Simulation summary

| formula | symmetry | system | functional | result |
|---|---|---|---|---|
| W | Im-3m, no. 229 | O-O pair (interstitial O), 108-site supercell, 2.26 Å apart, sharing 1 host neighbour, each O beside 4 W | r2SCAN meta-GGA | change in relaxation volume upon pair formation -0.6 Å3; largest shift in position of any host atom 0.30 Å; Bader charge on O (lower of 2 distinct values) -1.26 e; O QTAIM charge (higher of 2 unique values) -1.25 e; minimum O–W separation (smallest of its 2 different values) 1.96 Å; longer of the 2 distinct O–W nearest-neighbour distances 1.97 Å |
| Si-I | - | Rh_i defect, charge +1, spin 1, about Td symmetry, nucleus: Si with 4 Si at 2.35 Å, 4.75 Å from the atom with the most spin, mean of 4 alike | DD-PBE0 on HSE06 geometries | spin density integrated over the atom's Voronoi cell 0.000 electrons |